Calculated properties

| Compound | Space group | Case | Method | Remark | Result |
|---|---|---|---|---|---|
| amorphous indium gallium zinc oxide with an atomic ratio of In:Ga:Zn = 3:2:1 | - | O atom (bonded to 3 In at 2.03 to 2.12 Å), undefected host, quenched structure no. 6 | r2SCAN with semicore states | such values missed their lab check; a learned potential made the glass; the sign means little, as η is near 1 | nuclear quadrupole coupling constant C_Q of ¹⁷O 4.93 MHz |
| molybdenite (MoS$_2$) | No. 194 | H$_\text{i}$–Ti$_\text{Mo}$, 2H polytype, at the measured lattice, charge -1, Cs symmetry, local vibrational mode: the 3rd highest of 3, a bend or wag of H across its bond to S | PBEsol | the structure may be metastable in r2SCAN | harm. freq. 497 cm^-1 |
| Si(110) surface capped with one H per outermost atom and then modified by adding HF at an areal density of 0.8 nm⁻² | - | recoil ejection of F from the surface, F knocked outward at 0° to the surface normal, no atom higher, 1 F-Si bond to the substrate, 1.25 nm² supercell at 0 K | r2SCAN molecular dynamics | not checked against measurements | residual outward E$_k$ of escaped F (est., E$_{recoil}$ = 7.243 eV) 0.25 eV; residual outward E$_k$ of escaped F (est., E$_{recoil}$ = 8.804 eV) 2.05 eV |
| gaseous SiMe3(OMe) | - | name: methoxytrimethylsilane | binary-encounter-Bethe (BEB) theory on G0W0 levels//ωB97X-D3(BJ) | not checked against measurements | total electron-impact ionization cross section at 12 eV 0.356 Å²; total electron-impact ionization cross section at 15 eV 1.84 Å²; total electron-impact ionization cross section at 20 eV 5.92 Å²; total electron-impact ionization cross section at 30 eV 11.8 Å²; total electron-impact ionization cross section at 50 eV 16.6 Å²; total electron-impact ionization cross section at 70 eV 17.6 Å² |
| gas-phase protolysis Ru(MeCp)2 + HCOOH → Ru(HCOO)(MeCp) + MeCpH | - | MeCpH: 1-methylcyclopentadiene | PW6B95-D3(BJ)//ωB97X-D3(BJ) | the same calculation in ωB97M-V missed its lab check on activation energies; the saddle lies below the separated products | activation enthalpy at 298 K relative to the separated reactants on the singlet surface 170.8 kJ mol⁻¹ |
| wurtzite AlN | P63mc | Hf on Al's site next to Li on Al's site, charge +1, spin 1, about Cs symmetry, nucleus: Al with 4 N at 1.87 to 1.91 Å, 1.91 Å from the atom with the most spin, mean of 2 alike | DD-PBE0 on HSE06 geometries | the isotropic part lacks core polarization | ²⁷Al Fermi contact coupling A$_{iso}$ -12.1 MHz; ²⁷Al anisotropic hyperfine constant b (A∥ = a + 2b) 0.77 MHz |
| amorphous HfO$_2$ surface with OH at an areal density of 6.7 nm⁻² | - | surface Hf atom (bonded to 7 O and H; 3.7 Å below the adsorbate-free surface's top heavy atom) beside intact adsorbed AlHMe2, areal coverage of 0.84 per square nanometer | r2SCAN+rVV10 | one small patch, and a learned potential made the glass | d$_{min}$(Hf–O) 2.08 Å; maximum Hf–O bond length 2.35 Å; Hf-H bond distance 2.08 Å |
| zinc blende GaAs | - | O$_\text{As}$–As$_\text{Ga}$, charge 0, spin 1/2, about C3v symmetry, nucleus: As with 4 Ga at 2.45 to 2.51 Å, 4.54 Å from the atom with the most spin, mean of 6 alike | PBEsol on HSE06 geometries | this charge is never the stable one; the cell is far too small for this state; the isotropic part lacks core polarization; in a test radical the isotropic part was over 25% off the all-electron value | ⁷⁵As isotropic hfcc 61.4 MHz; b(⁷⁵As) (anisotropic hf term, A∥ = a + 2b) 2.26 MHz |
| unsupported 6-cation-layer Hf$_{0.5}$Zr$_{0.5}$O$_2$ (111) slab cleaved from the monoclinic P21/c phase | - | alternate Hf and Zr planes, no passivation, 2 Y for Hf and 1 V_O per 49 Å² of cell area, dopants in the innermost layers | r2SCAN+rVV10 | not checked against measurements | mean Δ bond vector, doped vs undoped, cation layer 1 from the surface, symmetrized over both faces 0.05 Å; mean Δ bond vector, doped vs undoped, cation layer 2 from the surface, symmetrized over both faces 0.10 Å; mean Δ bond vector, doped vs undoped, cation layer 3 from the surface, symmetrized over both faces 0.29 Å |
| HCOOH adsorbed on bare hexagonal La$_2$O$_3$(0001) | - | molecular adsorption, coverage 0.83 nm⁻² | HSE06-D3//r2SCAN+rVV10 | at best metastable, as a reacted form is lower in r2SCAN+rVV10; a bond of the surface opens | adsorption energy E$_{ads}$ (negative = exothermic) -1.13 eV |
| α-cristobalite SiO$_2$(101) surface with 4.9 single silanol groups per nm² | - | C atom (in C5H14OSbSiTe; bonded to 2 H, O and C) of the adsorbed product of the step O-Sb(OEt)2* + Te(SiMe3)2 → O-Sb(OEt)(Te(SiMe3))* + SiMe3(OEt) (earlier: Sb(OEt)3 binds at O-H and loses OEt as EtOH), areal coverage of 0.61 per square nanometer | r2SCAN ΔSCF on r2SCAN+rVV10 geometries | not checked against measurements; the product may have lower forms; less sure, as electrons probably drifted into a level that the hole pulls down | core-level C 1s binding-energy shift (relative to C bonded to 2 H, O and C in gaseous Sb(OEt)3) 0.13 eV; final-state (screening) part of the C 1s shift (relative to C bonded to 2 H, O and C in gaseous Sb(OEt)3) -0.60 eV |
| layer of adsorbed C$_2$H$_5$ on Al-terminated D0₂₃-ZrAl$_3$(110) | - | A = 1.47 nm² | rev-vdW-DF2 | not checked against measurements; the surface itself rearranges; at best metastable in rev-vdW-DF2; may be far too high, as forms that rebuild the surface were set aside | mean formation energy per adsorbate at 8.8 per nm², against CH$_4$(g) and H$_2$(g) 1.60 eV; mean formation energy per adsorbate at 10.2 per nm², against CH$_4$(g) and H$_2$(g) 1.86 eV |
| reaction RhF6* + H* → RhF5* + HF* on Si-terminated MnP-type RhSi(011) (axes b < a < c) precovered with 12.6 H per nm² | - | A = 1.58 nm² | harmonic transition-state theory on RPBE//rev-vdW-DF2 | it may split as it lands; the layer rearranges into a higher form than its reference, and a lower one may exist; only an estimate, as no saddle converged; may be too fast, as any rise to the separated fragments isn't counted | lg(k$_f$/s⁻¹) at 200 °C, site-normalised, unit coverages -1.0; lg(k$_f$/s⁻¹) at 300 °C, site-normalised, unit coverages 1.6; lg(k$_f$/s⁻¹) at 400 °C, site-normalised, unit coverages 3.4 |
| beta-Si$_3$N$_4$ | - | O$_\text{i}$–O$_\text{N}$, N site surrounded by 3 Si atoms averaging 1.73 Å away, m$_{tot}$(q = 0) = 1 μB, m$_{tot}$(q = -1) = 0 μB | r2SCAN | from an extrapolated curve; such values missed their lab check | E(q = 0, R$_{eq}$ of q = -1) − E(q = 0, R$_{eq}$ of q = 0) 1.27 eV; electron–phonon coupling strength (Huang–Rhys factor) in charge state 0, from the geometry of charge state -1 29 |
| freestanding (100)-oriented cubic fluorite CeO$_2$ (Fm-3m) film 6 cation layers thick | - | with 1 adsorbed HCl per face in a 29 Å² surface unit cell | r2SCAN+rVV10 | not checked against measurements; sensitive to the arrangement of H; the k-mesh can miss a band edge | bulk-referenced electron affinity (average of the two surfaces) 6.03 eV |
| Al$_2$Au | No. 225 | Na$_\text{Al}$ defect | optB86b-vdW on r2SCAN geometries | not checked against measurements | dissolution energy of Na with elemental bulk Na and Al as reference states 1.14 eV |